| Compound | Symmetry | Case | Theory | Remark | Result |
|---|---|---|---|---|---|
| amorphous In-Ga-Zn oxide (In:Ga:Zn = 5:1:6) | - | In atom (bonded to 5 O; 2.83 Å from the defect) at an O vacancy holding one H (charge +1; as H on metal; the missing O was bonded to 3 In and 1 Zn; nearest metals Zn at 2.0 Å, In at 2.3 Å, In at 2.4 Å, In at 2.8 Å and In at 2.8 Å) | LAK on r2SCAN geometries | such values missed their lab check, which had only other elements; a learned potential made the glass; the sign means little, as η is near 1 | ¹¹⁵In quadrupole coupling C_Q (eQV_zz/h) -190 MHz |
| amorphous In-Ga oxide (In:Ga = 1:2) | - | O atom (bonded to 1 In and 2 Ga; 2.73 Å from the defect) at interstitial H (charge -1; as H on metal; nearest metals Ga at 1.6 Å, In at 2.1 Å, Ga at 2.8 Å, Ga at 2.8 Å and Ga at 2.8 Å) | DFT (r2SCAN) | such values missed their lab check; a learned potential made the glass; usually not the lowest form at this charge | nuclear quadrupole coupling constant C_Q of ¹⁷O 3.10 MHz; electric field gradient asymmetry parameter 0.80 |
| a-HfO₂ with OH coverage of 6.7 nm⁻² | - | C atom (in C6H19AlN3; bonded to 3 H and N; one of 6 alike) of reacted Al(NMe2)3 (turned into C6H19AlN3 (with H from the slab, on Hf and O)), θ = 0.84 nm⁻² | r2SCAN ΔSCF on r2SCAN+rVV10 geometries | its lab check passed, but had no case like this; one small patch, and a learned potential made the glass; other products may be lower | C 1s binding energy (referenced to the vacuum level of the adsorbate-free surface, calibrated to one measured line) 290.92 eV |
| pseudomorphic Si₀.₅Ge₀.₅/Si(001) | - | Si atom (bonded to 2 Si at 2.37 to 2.50 Å and 1 Ge at 2.41 Å; 1.9 Å from the defect's centre; 3.5 Å into the Si0.5Ge0.5 from the interface) at a Si vacancy (charge -1; spin moment 1 μB; 4.9 Å into the Si0.5Ge0.5 from the interface) in a stack | PBEsol ΔSCF on HSE06 geometries | atoms' shifts narrowly missed their lab check; one small model of the interface; the mean of any spin-split line; includes a move of the unpaired electrons, which photoemission may not show; the frozen core made Si's shifts 12% too large in test molecules | ΔBE (Si 2p, same atom, with defect minus without) -0.11 eV |
| alpha-Ga₂O₃ | - | substitutional W impurity at the Ga site, direction-averaged, defect charge +3, carrier-phonon scattering not included | r2SCAN + T-matrix and Boltzmann transport | this method missed its lab check on dopants that give free carriers; the defect's scattering is probably a little low | defect density required to reduce the lattice thermal conductivity by 10% at 300 K 2.7e+19 cm⁻³; defect density required to reduce the lattice thermal conductivity by 50% at 300 K 4.9e+20 cm⁻³ |
| P segregated at the Σ7 (321)[-111] symmetric tilt grain boundary in fcc Cu | - | preferred interstitial site, areal solute density 1/0.96 nm⁻² | DFT (r2SCAN) | this method missed its lab check | energy of the segregated solute minus that of the solute on a substitutional site in bulk Cu -0.33 eV |
| am-InGaZnO₄ | - | O atom (bonded to 1 In, 1 Ga and 2 Zn; 3.43 Å from the defect) at an O vacancy holding one H (charge -1; as H on metal; the missing O was bonded to 2 In and 1 Zn; nearest metals In at 1.8 Å, In at 1.9 Å, Zn at 2.2 Å, Ga at 2.8 Å and Ga at 3.0 Å) | DFT (r2SCAN) | such values missed their lab check; a learned potential made the glass; the structure isn't a minimum in HSE06; it may ionize in a larger cell; metals trap two of the electrons, and in HSE06 such forms are almost never as stable as charge +1 | nuclear quadrupole coupling constant C_Q of ¹⁷O -1.92 MHz; electric field gradient asymmetry parameter 0.88 |
| bare Ir(111) surface | - | ordered monolayer of the carboxylic acid C12H24O3 (R-COOH → RCOO* + ½ H2, R = 11-hydroxyundecyl), Γ = 5.24 molecules nm⁻², 1/cell | rev-vdW-DF2 | this kind of calculation missed its lab check; such changes were mostly too negative | coating-induced work function change -1.97 eV |
| amorphous 1:4:1 indium-gallium-zinc oxide | - | Ga atom (bonded to 4 O; 3.99 Å from the defect) at an O vacancy holding one H (charge +1; as H on metal; the missing O was bonded to 1 In and 2 Ga; nearest metals Ga at 1.8 Å, Ga at 1.9 Å, In at 2.4 Å, Ga at 3.2 Å and Ga at 3.5 Å) | DFT (r2SCAN) | not checked against measurements; a learned potential made the glass; without the cell's charged background, about 0.2 eV higher per unit of positive charge; with the core hole its sign may differ | Ga 1s BE shift (initial state only) vs. mean Ga BE of the defect-free film 0.38 eV; change in the atom's initial-state Ga 1s binding energy on introducing the defect 0.11 eV |
| gaseous dibromosilane (SiH2Br2) | - | Si atom (bonded to 2 H and 2 Br), gas phase, single molecule | all-electron r2SCAN ΔSCF on r2SCAN+rVV10 geometries | - | XPS chemical shift of Si 2p3/2 vs. Si bonded to 4 H in SiH₄(g) 1.32 eV |
| GaN:Zn,Ti (8.33 and 8.33 cat%, respectively), layered hexagonal structure with the layers fixed flat | - | epitaxially strained to the (0001) plane of the wurtzite phase at -2% biaxial strain, single Ga₄₀Zn₄Ti₄N₄₈ SQS | HSE06 on r2SCAN+rVV10 geometries | this method missed its lab check | theoretical band gap Eg (counting any defect levels) 3.0 eV |
| threefold-coordinated Si site (two Si neighbors, one O neighbor) with Cl added to its dangling bond near the SiO₂/Si(001) boundary | - | located in Si, interface 1 at a distance of 1.3 Å | DFT (r2SCAN) | one site in one model; the site was built around H, so may be tight; a lower structure may be missing; not checked against measurements | dissociation energy for release of a free Cl atom, defect charge q = 0 in both initial and final states 4.40 eV; E_bind (isolated Cl atom reference, EF = E_VBM(Si), > 0 if bound) 4.40 eV; E_bind (isolated Cl atom reference, EF = EV + Eg/2 of Si, > 0 if bound) 4.40 eV; dissociation energy to release a free Cl atom with the Fermi level at the CBM of Si (positive if bound) 4.40 eV |
| A-type La₂O₃ | - | substitutional Rh impurity at the La site | DD-RSH-CAM | this charge state isn't settled | distance between Rh and its nearest neighbor O in the +4 charge state 1.90 Å; Rh off-site displacement, q = +4 0.45 Å |
| monolayer NbOI₂ in the NbOI₂-type structure | - | +4% uniaxial strain along the metal-oxygen chain axis, other axis clamped, relaxed from a polar start | DFT (r2SCAN) | not checked against measurements | periodicity along the metal-oxygen chain axis 4.072 Å; cell length along the halogen-bridged axis 7.550 Å; geometric thickness (between the outermost planes of atomic centers) 4.56 Å; dimerization, long minus short halogen-bridged metal–metal distance 1.266 Å; 2D in-plane polarisation 219 pC/m; Z_eff per metal atom over its polar displacement 8.0 e |
| wurtzite AlN co-doped with Li (8.33% of cation sites) and Ti (16.7% of cation sites) | - | zero stress, single Al₃₆Ti₈Li₄N₄₈ SQS, homogeneous polarization switching via the nonpolar h-BN-like phase | DFT (r2SCAN) | the same calculation in r2SCAN+rVV10 missed its lab check; real films switch at far lower fields | ideal coercive field from the steepest point of the switching energy profile, forward 14.9 MV/cm; backward-switching intrinsic Ec, from the steepest gradient of the energy–polarization path 16.4 MV/cm |
| hydroxylated wurtzite ZnO(0001) (5.6 bridging OH/nm²) | - | surface Zn atom (bonded to 3 O, and to Cl of the adsorbate; 1.3 Å below the adsorbate-free surface's top heavy atom) beside reacted Si2Cl6 (split into Cl5Si2 (on O) and Cl (on Zn)), θ = 0.92 nm⁻² | PBEsol ΔSCF on r2SCAN+rVV10 geometries | its lab check passed, but had no case like this; the slab has an unscreened polarization field; the slab's own field lowers the top's lines by roughly 0.2 eV against the substrate's; other products may be lower | ΔEB(Zn 2p3/2) relative to the substrate line 0.29 eV |
| bare (0001) surface of α-Al₂O₃ | - | band of the C-H stretch of CH3 bonded to N (the lower in wavenumber of 2 such; 4 modes per cell) at the reacting site after the step SiMe2(NMe2)2 → SiMe2(NMe2)* + NMe2*, in-plane cell area of 1.4 nm² | r2SCAN+rVV10 | other bonds also changed, which the equation doesn't show; the product may have lower forms | average length of the stretching bonds 1.107 Å; interatomic force constant along the bond axis, from the Cartesian Hessian 25.7 eV/Å² |
| clean Ru(0001) surface | - | band of the C-C stretch of CH bonded to two C and Ru (mixed with the bend of CH bonded to two C and two Ru; the 2nd highest in wavenumber of 4 such; one mode per cell) at the reacting site after the step RuCp2 → C10H9Ru* + H* (RuCp2 dissociates at a C-H bond of a ring), in-plane cell area of 1.0 nm² | DFT-PBEsol | such values missed their lab check in r2SCAN+rVV10; the product may have lower forms | ν̃_harm 1267 cm-1 |
| H₃O⁺-assisted Ge–Si bond oxidation by H₂O₂ in aqueous solution for the GeH₂(SiH₃)-SiH₃ cluster model of SiGe | - | 3 more explicit waters, c(etchant) = 1 mol/L, etchant preassembled, oxidation in one step | ωB97M-V/SMD//B3LYP-D4 | this method missed its lab check | electronic energy of the transition state relative to the separated reactants (Ge-O forms, Si-O forms, Ge-Si breaks, O-O breaks and 2 H transfers) 77.9 kJ/mol |
| Ni₂Al₃ | P-3m1 | substitutional Cd impurity at the Al site, lowest-energy inequivalent site, rich limits bounded by the elemental phases or spontaneous vacancy formation, competing compounds not considered | optB86b-vdW on r2SCAN geometries | not checked against measurements | dissolution energy of Cd from bulk Cd (Ni-rich) 0.39 eV; dissolution energy of Cd from bulk Cd (Al-rich) 1.42 eV |
| amorphous 2:1:2 indium-gallium-zinc oxide | - | O atom (bonded to 1 In, 1 Ga and 1 Zn; 3.28 Å from the defect) at an O vacancy (charge 0; the missing O was bonded to 2 In, 1 Ga and 1 Zn; nearest metals Zn at 1.5 Å, Ga at 1.6 Å, In at 2.7 Å, In at 2.7 Å and Zn at 3.2 Å) | HSE06 on r2SCAN geometries | such values missed their lab check; a learned potential made the glass; the sign means little, as η is near 1 | nuclear quadrupole coupling constant C_Q of ¹⁷O -4.43 MHz |
| monoclinic ZrO2 | P21/c | Mg on Zr's site next to Nb on Zr's site, charge -2, spin 1/2, about C1 symmetry, nucleus: Mg with 6 O at 2.04 to 2.28 Å, part of the defect, 3.16 Å from the atom with the most spin | PBEsol on HSE06 geometries | - | ²⁵Mg quadrupolar coupling constant CQ 3.40 MHz; net spin within the atom's Voronoi cell 0.001 electrons |
| slab of Si(100)-(2×1) with each dimer atom capped by one H and 5.1 caps per nm² subsequently exchanged for Br | - | recoil ejection of SiBr from the surface, single trajectory, recoil energy 17.54 eV, whole SiBr group kicked along the outward surface normal, 3 Si–Si bonds to the surface, group's Si atom 2.08 Å below the topmost atom, 1.18 nm² cell, 0 K | r2SCAN molecular dynamics | - | net potential-energy increase ΔEp after 9.35 fs 0.92 eV; net potential-energy increase ΔEp after 19.14 fs 2.72 eV; net potential-energy increase ΔEp after 29.24 fs 4.46 eV; net potential-energy increase ΔEp after 39.75 fs 5.53 eV; net potential-energy increase ΔEp after 52.6 fs 6.59 eV; net potential-energy increase ΔEp after 64.23 fs 7.56 eV |
| NH₂ adsorbed on Mo(321) in the presence of 1.2 preadsorbed ethylbenzene molecules per nm² | - | 1.67 nm² cell, PhEt: ethylbenzene | optB88-vdW//rev-vdW-DF2 | the same calculation in rev-vdW-DF2 missed its lab check on clean surfaces | E_f (vs. NH₃(g), H₂(g)) -1.71 eV |
| sublimation 1/3 Zn3(C5H12N3)3(Et)3(s) → ZnC7H17N3(g) (C5H12N3 has SMILES CN(C)C(=[N-])N(C)C) | - | molecular crystal, sp. gr. P-1, Z(primitive) = 2 | PBE0-D4//rev-vdW-DF2 | the same calculation in rev-vdW-DF2 missed its lab check on differences between like compounds | sublimation energy excluding zero-point and thermal contributions 147.8 kJ mol⁻¹; subl. enthalpy (298 K, ΔE_static − 2RT approximation) 142.8 kJ mol⁻¹ |
| H interstitial near the amorphous Al₂O₃/amorphous Si₃N₄ interface | - | within amorphous Al₂O₃, 0.5 Å off interface 2, attached to 1 O in charge state q = +1, to 2 Al in charge state q = -1 | hybrid DFT (HSE06) | one site in one model; its depth differs with its charge | total spin moment in charge state +1 0.00 Bohr magnetons; H–O bond length, the shortest bond of the H atom, in charge state +1 0.974 Å; atomic charge of H in the intrinsic atomic orbital basis, charge state +1 0.39 e |
| InAlP₂ (P-4m2) doped with carbon to 3.4×10²⁰ cm⁻³ (3.12% of the indium sites) | - | ordered alloy host, neutral dopants in a periodic supercell, lattice fixed at undoped r2SCAN values, Cs site, without spin-orbit coupling | TASK on r2SCAN geometries | not checked against measurements; another form is close in energy, and other methods may prefer it; other states lie between the host-like edges; the band edge that is followed isn't the host's outermost in this method | theoretical Δ(EC − EV) on doping for the host-like band edges 0.012 eV |
| MgZnSe2 | P-4m2 | Mo on Zn's site, an ordered alloy | r2SCAN+rVV10 | - | distance between Mo and its nearest neighbor Se in the +2 charge state 2.45 Å; Mo off-site displacement, q = +2 0.01 Å; distance between Mo and its nearest neighbor Se in the +1 charge state 2.53 Å; Mo off-site displacement, q = +1 0.13 Å; distance between Mo and its nearest neighbor Se in the 0 charge state 2.61 Å; Mo off-site displacement, q = 0 0.03 Å |
| clean Al(111) surface | - | band of the umbrella of CH3 bonded to Si (3 modes per cell) at the reacting site after the step SiMe3(NMe2) → SiMe3* + NMe2*, in-plane cell area of 1.1 nm² | DFT-PBEsol | such values missed their lab check in r2SCAN+rVV10; the product may have lower forms | intensity-weighted harmonic frequency ΣI_iω_i/ΣI_i 1188 cm-1 |
| TaN | P-6m2 | substitutional Re impurity at the Ta site, chemical potentials bounded by the elemental phases or spontaneous vacancy formation, competing compounds not considered | optB86b-vdW on r2SCAN geometries | not checked against measurements | dissolution energy of Re from bulk Re (Ta-rich) 3.24 eV; dissolution energy of Re from bulk Re (N-rich) 0.57 eV |
| the reactant complex of the gas-phase oxidative addition Ir(MeCp) + Cl2 → Ir(MeCp)Cl2 | - | triplet | PBE0-D3(BJ)//ωB97X-D3(BJ) | not checked against measurements; strong spin-orbit coupling is left out | ΔH_298 with respect to the isolated reactants -15.4 kJ mol⁻¹ |
| (101)-oriented alpha-cristobalite SiO₂ with 4.9 Q3 Si-OH surface sites per nm² | - | band of the O-H stretch of OH bonded to Mg and Si (one mode per cell) at the reacting site after the step O-SiMe3* + MgCp2 → O-Mg(C5H5)* + Si(C5H5)Me3 (earlier: SiMe3(NMe2) binds at O-H and loses NMe2 as HNMe2), in-plane cell area of 1.6 nm² | rev-vdW-DF2 | such values missed their lab check in r2SCAN+rVV10; the product may have lower forms | ν̃_harm 3628 cm-1 |